DFT results

1. Pt₂Pd₁₃ [P1̄], neutral palladium vacancy (site 1 of 7), Pd-rich environment, 30 atoms per supercell: PBEsol defect formation enthalpy ΔH_f 1.40 eV
2. ordered Ga₀.₇₅Al₀.₂₅As₀.₈₇₅Sb₀.₁₂₅ [Pmm2], neutral aluminum vacancy, vs. pure elements, 32 atoms/cell: HSE06 (remark: doubtful: it includes the strain energy of another functional's geometry) defect formation enthalpy ΔH_f 4.65 eV
3. ScTi₂PtN [I4/mcm], neutral titanium vacancy, vs. pure elements, 30 atoms/cell: PBEsol defect formation enthalpy ΔH_f 3.75 eV
4. Sr₂AgCu₃Sb₄ [P4̄m2], neutral strontium vacancy, vs. pure elements, 40 atoms/cell: r2SCAN defect formation enthalpy ΔH_f 3.60 eV
5. CsKS [P4/nmm], neutral interstitial oxygen, vs. pure elements, 24 atoms/cell: vdW-DF-C09 (remark: doubtful: it includes the strain energy of another functional's geometry) defect formation enthalpy ΔH_f -1.80 eV
6. La₂Pd₄InGe₃ [P4̄m2], neutral palladium-on-germanium antisite (4-fold site), vs. pure elements, 30 atoms/cell: r²SCAN+SOC (remark: doubtful: it includes the strain energy of another functional's geometry) defect formation enthalpy ΔH_f 0.26 eV
7. NbPdCu₄ [F4̄3m], neutral copper-on-palladium antisite, vs. pure elements, 24 atoms/cell: PET-MAD-S 1.6 (machine-learned potential) defect formation enthalpy ΔH_f 1.32 eV
8. Nb5MoSn2 [P-4m2], neutral C interstitial, 32-atom cell, from the pure elements: r2SCAN defect formation enthalpy ΔH_f 1.10 eV